Computed values

## cubic copper [Fm-3m, no. 225], interstitial H paired with F substituting for Cu, supercell, N_sites = 108
RPBE on rescaled r2SCAN geometries results
remark: not checked against measurements; only an order of magnitude, with no vibrational entropy
equilibrium log₁₀[c_pair/(c_1 c_2)] in dilute solution at 100 °C (c_1 and c_2 for unpaired atoms, all concentrations per host atom): 2.6
equilibrium log₁₀[c_pair/(c_1 c_2)] in dilute solution at 400 °C (c_1 and c_2 for unpaired atoms, all concentrations per host atom): 1.3